Simulation summary

AgCoTeO6 (Cc)
functional: r2SCAN+U
energy offset ΔE to the next same-spin valence band: 0.37 eV

monoclinic Ba2Sb4Sn2Sr (No. 12)
functional: r2SCAN+rVV10
plasma energy: 2.47 eV
√⟨v_F²⟩: 5.06 ×10⁵ m/s
electrical resistivity times electron MFP: 45.5 ×10⁻¹⁶ Ω m²
minimum plasma frequency: 1.14 eV
largest principal plasma frequency: 3.38 eV
ρλ product along the best axis: 25.6 ×10⁻¹⁶ Ω m²